DFT results

When a tin substitutional on gallium paired with zinc on the gallium site in indium gallium zinc oxide [P2/m, no. 10] (Ga and Zn ordered in rows, charge +1, spin 1/2, about C1 symmetry, nucleus: O with 1 Ga at 1.94 Å and 2 Zn at 2.06 to 2.11 Å, with the most spin) is calculated with PBEsol on HSE06 geometries, the isotropic ¹⁷O hyperfine constant A_iso is -19.2 MHz, the anisotropic part b of the ¹⁷O hyperfine interaction (A∥ = a_iso + 2b) is -59.3 MHz, the ¹⁷O quadrupole coupling constant is -3.41 MHz and the spin-up minus spin-down electron count in the atom's Voronoi cell is 0.397 electrons.
When the gas-phase oxidative addition Rh(Me-amd)(CO)2 + Cl2 → Rh(Me-amd)Cl2(CO)2 (Me-amd: N,N'-dimethylacetamidinate) is calculated with transition-state theory with Eckart tunneling on PBE0-D3(BJ)//ωB97X-D3(BJ) (remark: the same calculation in ωB97M-V missed its lab check on rates; spin-contaminated; may be far slower at low pressure), the log10 of the high-pressure-limit rate constant (cm³ molecule⁻¹ s⁻¹) at 100 °C is -17.7, the log10 of the high-pressure-limit rate constant (cm³ molecule⁻¹ s⁻¹) at 200 °C is -16.8, the log10 of the high-pressure-limit rate constant (cm³ molecule⁻¹ s⁻¹) at 300 °C is -16.2 and the log10 of the high-pressure-limit rate constant (cm³ molecule⁻¹ s⁻¹) at 400 °C is -15.8.
When an O atom (in a molecule with no bond to the surface; bonded to C; accepting an H bond from N) of intact adsorbed acetic acid on amorphous Si3N4 with 4.3 NH2 and 4.3 NH per nm² (coverage 0.86 per nm²) is calculated with r2SCAN+rVV10 (remark: one small patch, and a learned potential made the glass; the surface is metastable, as it has a lower form), the O–C bond length is 1.22 Å, the H···acceptor distance of the hydrogen bond accepted from N is 1.90 Å and the z coordinate relative to the highest non-hydrogen atom of the slab without adsorbate is 0.5 Å.
We ran r2SCAN on r2SCAN+rVV10 geometries on a C atom (bonded to 3 H and N; one of 2 alike) of intact adsorbed SiMe3(NMe2) on bare Pd(111) (coverage 0.95 per nm²) and found that its C Bader charge (ground state) is 0.26 e, its q_Bader(C) with the core hole (hole charge included) is -0.80 e and its increase in the adsorbate's Bader electron population with the core hole (an overestimate of the charge transfer) is 0.42.
When an adsorbed Mn monomer on clean NiSi(010) (Miller indices referred to the Pnma cell with shortest edge b) is calculated with r2SCAN+rVV10 (remark: this method missed its lab check on metal adatoms; the thin slab distorts; the surface is metastable, as it has a lower form), the energy of adsorption from the free atom (negative for stable adsorption) is -3.929 eV.
When perovskite BaTiO3 with 1 Zn and 2 Ta both substituting for Ti per 8 formula units (stress-free monoclinic Cm phase, most stable ordering found, pseudocubic frame with a ≤ b ≤ c) is calculated with DFT (PBEsol) (remark: the same calculation in PBEsol on the r2SCAN+rVV10 structure missed its lab check), the ion-clamped dielectric constant in the a direction is 5.60, the high-frequency relative permittivity ε_∞ in the b direction is 5.58 and the electronic (ion-clamped) permittivity along c is 5.58.
When Al(Me-amd)Cl adsorbed on Al-terminated NiAl(100) (Me-amd: N,N'-dimethylacetamidinate) is calculated with RPBE//rev-vdW-DF2 (remark: the same calculation in rev-vdW-DF2 missed its lab check), the formation energy with Al(s), CH4(g), NH3(g), HCl(g) and H2(g) as reference species is 1.93 eV.
When tungsten atoms randomly occupying ruthenium lattice sites in elemental ruthenium [P63/mmc, no. 194] (N_defects/N_sites = 6.2/100) is calculated with r2SCAN on PBEsol geometries, the rough proportion of the projected density of states (PDOS) at the Fermi energy due to ruthenium is 95 % and the rough proportion of the projected density of states (PDOS) at the Fermi energy due to tungsten is 5 %.
When the reaction PH2C(CH3)3(g) → PHC(CH3)3* + H* (dissociative adsorption; PHC(CH3)3 goes to the Ga atom and H to the As atom) at two bonded surface atoms (bare Ga and bare As) on clean GaAs(110) surface (1.35 nm² supercell) is calculated with HSE06-D3(BJ)//r2SCAN+rVV10 (remark: r2SCAN+rVV10 missed its lab check on barriers), the E_a from the adsorbed state is 1.54 eV, the transition-state energy relative to the separated reactants is 0.12 eV and the reverse activation barrier E_a(rev) is 0.94 eV.
When CH3CCH3 on the (101) face of Al/Cu-terminated θ-CuAl2 is calculated with rev-vdW-DF2, the closest C(ads)–Al(surf) contact is 1.99 Å, the closest C(ads)–Cu(surf) contact is 2.07 Å, the maximum C–H bond distance in the adsorbate is 1.11 Å and the longest C-C bond length in the adsorbate is 1.52 Å.
When vanadium (V, which isn't a vacancy) on Ti's site in anatase TiO2 [I41/amd] (net spin 0 μB at charge +1 and 1 μB at charge 0) is calculated with r2SCAN meta-GGA (remark: the carrier changes its orbital on the way; from an extrapolated curve; such barriers missed their lab check, and real ones can be far lower), the electron capture barrier E_b (classical, CCD, initial charge state q = +1) is 0.01 eV.
When the reaction Rh(cod)(Cp)* → Rh(cyclo[CCHCHCHCH])(cod)* + H* on Rh(111) precovered with 7.6 CO per nm² (1.57 nm² cell, cod: 1,5-cyclooctadiene) is calculated with harmonic transition-state theory on optB88-vdW//rev-vdW-DF2 (remark: the same calculation in rev-vdW-DF2 missed its lab check on clean surfaces' barriers; any barrier to entering the layer is left out; may be too fast, as any rise to the separated fragments isn't counted), the log10 γ (reaction probability per gas-phase collision with the surface, no blocking by the layer, 300 °C) is 0.0.
We ran HSE06 hybrid DFT on an O vacancy with 2 N in place of 2 O beside it near the interface of orthorhombic HfO2(100) on amorphous SiO2 (within orthorhombic-phase HfO2 at a distance of 0.3 Å from interface 1) (remark: one site in one model; the defect moves or rebonds away from this site; includes a wider rearrangement of the stack; this method missed its lab check) and found that its ε(+3/0) above the valence band of orthorhombic-phase HfO2 is 1.82 eV and its ε(0/-2) above the valence band of orthorhombic-phase HfO2 is 5.25 eV.
When O-site vacancy in amorphous quaternary In–Sn–Zn–O, In:Sn:Zn = 3:1:2 (mean over sites, E_F = E_c, versus ½O2) is calculated with HSE06 hybrid DFT (remark: a learned potential made the glass; not checked against measurements; some of its traps are shallow in r2SCAN, and may ionise in a larger cell; at some sites another trap is over 1 eV lower), the defect formation energy, q = 0 is 3.15 eV.
We ran r2SCAN+rVV10 on the reaction Nb-O + HCl → Nb-Cl + H-O of one molecule with one Nb-O bond in Nb2O5 glass (one site picked for a low-lying product, d(Nb–O) = 1.87 Å, ∠Nb–O–Nb = 111°, attacked Nb bound to 5 O, leaving O to 2 Nb) (remark: this method missed its lab check on reaction energies; a learned potential made the glass; other bonds change too; the search is unsure in glasses with a metal; the molecule splits at another bond first; the attacked bond doesn't fully break) and found that its reaction energy relative to the gas-phase molecule and the pristine glass (negative = exothermic) is -1.02 eV.
We ran r2SCAN meta-GGA on Au on Si's site next to interstitial O in diamond cubic Si [Fd-3m] (net spin 0 μB at charge +1 and 1 μB at charge 0) (remark: such values missed their lab check) and found that its spectral width of the emission at T = 0 K (e⁻ capture, initial q = +1) is 0.09 eV.
When a Zn atom (bonded to 3 O; to 4 O without the defect; 2.73 Å from the defect) at interstitial H (charge -1; as a hydroxyl; nearest metals Zn at 2.5 Å, In at 2.7 Å, Zn at 2.7 Å, Zn at 2.8 Å and In at 3.1 Å) in amorphous phase of In-Ga-Zn-O with 2:1:3 cation stoichiometry is calculated with HSE06 on r2SCAN geometries (remark: such values missed their lab check; a learned potential made the glass; metals trap two of the electrons, and in HSE06 such forms are almost never as stable as charge +1; includes a lasting rearrangement of the glass), the ⁶⁷Zn C_Q is 51.0 MHz.
When a Ga atom (with a share of the trapped electrons; neighbours O at 1.82, 1.92 and 2.02 Å; nearest metal Ga at 2.56 Å; 1.54 Å from the defect) at an O vacancy (charge 0; the missing O was bonded to 3 Ga; nearest metals Ga at 1.5 Å, Ga at 1.8 Å, Ga at 2.4 Å, Ga at 2.9 Å and In at 3.6 Å) in amorphous In-Ga-O with In:Ga = 1:5 is calculated with LAK ΔSCF on r2SCAN geometries (remark: not checked against measurements; a learned potential made the glass), the Ga 2p XPS binding energy shift vs. the mean over Ga atoms in the defect-free film is -0.51 eV.
When Co solute in titanium disilicide [Cmcm, no. 63] (chemical-potential range limited by precipitation of the pure elements or by vacancies forming spontaneously, without other compounds as competing phases) is calculated with r2SCAN meta-GGA (remark: not checked against measurements), the equilibrium interstitial diffusion activation energy Q in the Ti-rich limit, measured from its lowest-energy site is 4.24 eV and the equilibrium interstitial diffusion activation energy Q in the Si-rich limit, measured from its lowest-energy site is 3.84 eV.
We ran r2SCAN meta-GGA on an O atom (bonded to 1 In, 1 Ga and 1 Zn; 2.74 Å from the defect) at an O vacancy with one H 3.5 Å away (charge -1; as H on metal; the missing O was bonded to 1 Ga and 3 Zn; the metals nearest to the vacant site are Zn at 1.5 Å, Ga at 1.7 Å, Zn at 2.0 Å, In at 3.3 Å and Ga at 3.5 Å) in amorphous phase of In-Ga-Zn-O with 3:2:1 cation stoichiometry (remark: not checked against measurements; a learned potential made the glass; metals trap two of the electrons, and in HSE06 such forms are almost never as stable as charge +1; without the cell's charged background, about 0.2 eV higher per unit of positive charge; with the core hole its sign may differ) and found that its initial-state O 1s binding energy relative to the average for oxygen in the defect-free film is -0.25 eV and its defect-induced initial-state shift in the O 1s binding energy of the same atom is -0.15 eV.
When vacancy-compensated Ho-doped ZrO2 in the antipolar Pbca structure, 18.8% Ho on cation sites, 4.69% V_O on O sites (zero pressure, one Zr26Ho6O61 SQS) is calculated with DFT (PBEsol) (remark: not checked against measurements; the antipolar phase is strongly distorted; a more distorted form of the stress-free antipolar phase is lower), the shortest pseudocubic lattice parameter is 5.089 Å, the intermediate edge length of the pseudocubic cell is 5.146 Å and the longest edge of the pseudocubic cell is 5.242 Å.
We ran r2SCAN meta-GGA on nickel diffusion via vacancies in dipalladium silicide [P-62m, no. 189] (Pd-site substitutional–vacancy pair, vacancy also on the Pd site) and found that its Bader charge of Ni in the lowest-energy configuration is -0.17 e, its magnetic moment of the nickel atom in the minimum-energy configuration is 0 μ_B, its defect relaxation volume in the ground state is -7.2 Å3, its d_min(Ni-Si) in the lowest-energy configuration is 2.33 Å and its d_min(Ni-Pd) in the lowest-energy configuration is 2.73 Å.
When the one-electron reduction of [WO2Cl(OH)(H2O)2] to [WOCl(OH)2(H2O)2] in water with uptake of one H⁺ is calculated with LC-ωPBE-D3(BJ)/SMD//B3LYP-D4 with no outer waters (remark: the same calculation in ωB97M-V/SMD missed its lab check; the method's mean absolute error on like measurements is 0.44 V), the standard electrode potential vs SHE is -0.12 V.
We ran r2SCAN+rVV10 on a slab of hexagonal wurtzite Al0.67Sc0.33N(0001) in contact on both sides with the (0001) surface of short-circuited ruthenium electrodes (8 cation planes thick, ordered alloy with zigzag chains of the rarer cation, hcp Ru strained to fit the film, abrupt single-domain model, with 1/3 N added for each outermost cation at its top interface, polarized toward the top interface, at the interface that the polarization points toward) (remark: not checked against measurements) and found that its areal density of N(film)–Ru(electrode) contacts is 10.9 per nm², its shortest N(film)–Ru(electrode) distance is 1.95 Å, its avg. contact length, film N to electrode Ru is 1.98 Å, its areal density of Al(film)–Ru(electrode) contacts is 8.4 per nm², its shortest Al(film)–Ru(electrode) distance is 2.79 Å and its avg. contact length, film Al to electrode Ru is 3.02 Å.
When (Na, In)-codoped w-ZnO with Na on 25% and In on 25% of cation sites (zero pressure, one Zn24Na12In12O48 SQS) is calculated with r2SCAN meta-GGA (remark: not checked against measurements; functionals disagree widely), the electromechanical coupling coefficient k_t² is 46.9 %.
We ran HSE06 hybrid DFT on N on O's site next to Ti on In's site in bixbyite In2O3 [Ia-3] (in its lowest form at each charge) (remark: not checked against measurements) and found that its lowest principal value of the force dipole tensor at defect charge q = 0 (positive when it dilates the crystal) is -7.5 eV, its second-largest principal component of the elastic dipole tensor for charge state 0 (positive if the defect expands the lattice) is -7.0 eV and its highest principal component of the elastic dipole tensor, P_max (charge state 0, positive for expansion of the host) is -6.5 eV.
We ran LAK on r2SCAN geometries on a Ga atom (bonded to 4 O; 2.76 Å from the defect) at interstitial H (charge +1; as a hydroxyl; nearest metals Zn at 2.4 Å, Zn at 2.4 Å, In at 2.5 Å, In at 2.6 Å and Ga at 2.7 Å) in amorphous phase of In-Ga-Zn-O with 2:1:2 cation stoichiometry (remark: such values missed their lab check; a learned potential made the glass; the sign means little, as η is near 1) and found that its ⁷¹Ga NMR quadrupolar coupling parameter C_Q is -14.8 MHz.
We ran HSE06 at r2SCAN's lattice on an oxygen substitutional on fluorine paired with an oxygen substitutional on fluorine in alpha-calcium difluoride (charge 0, D2h symmetry, local vibrational mode: the 2nd highest of 3) and found that its harmonic vibrational frequency is 513 cm^-1.
We ran DD-RSH-CAM on a zirconium substitutional on antimony in orthorhombic antimony(III) selenide (Wyckoff position 4c, coordinated by 5 Se at an average distance of 2.84 Å) (remark: this method missed its lab check) and found that its upper limit of the stable charge-state range is 1 e and its lowest stable charge state is -1 e.
When Al on Zn's site next to Cu on Zn's site in wurtzite ZnO [P63mc] (charge 0, atom: O with 1 Al at 1.75 Å and 2 Zn at 1.96 to 1.97 Å, 1.7 Å from the defect) is calculated with HSE06 ΔSCF on r2SCAN geometries (remark: such values missed their lab check), the O 1s binding energy shift with respect to the pristine bulk is -0.13 eV.
We ran PBEsol ΔSCF on r2SCAN+rVV10 geometries on a C atom (bonded to 3 H and C; C-C 1.53 Å; one of 3 alike) of intact adsorbed SiH3(NiPr2) on clean AlN(10-10) (1.08 nm⁻² coverage) (remark: not checked against measurements; at best metastable, as a reacted form is lower) and found that its C 1s XPS chemical shift referenced to the C atom bonded to C and 3 H in the free SiH3(NiPr2) molecule is 0.28 eV.
When niobium at the coincidence-lattice interface of rhodium (111) with the aluminum-terminated (0001) face of α-phase Al2O3 (area per solute 0.75 nm², supercell with 3:1 surface cells, rotation angle 30°, in-plane strains in Al2O3 of -2.2% and -2.2%) is calculated with RPBE (remark: not checked against measurements; an idealized interface, with no sites tried inside the Al2O3; the cell's two interfaces act on each other across the thin layer; a lower structure may exist), the solute binding energy at the most stable site relative to a substitutional site in bulk Rh, negative if bound is -0.32 eV.